First-principles data

## α-cristobalite SiO2(101) with 4.9 single silanols per nm², O atom (in C9H17HfN2O3; bonded to 2 O) of the adsorbed product of the step O-Hf(C5H5)(NMe2)2* + O3 → O-Hf(C5H5)(NMe2)(NMeCH2-OOOH)* (earlier: HfCp(NMe2)3 binds at O-H and loses NMe2 as HNMe2), coverage 0.61 per nm²
r2SCAN ΔSCF on r2SCAN+rVV10 geometries results
remark: not checked against measurements; the product may have lower forms
initial-state part of the O 1s shift (relative to O bonded to 2 O in gaseous O3): -4.41 eV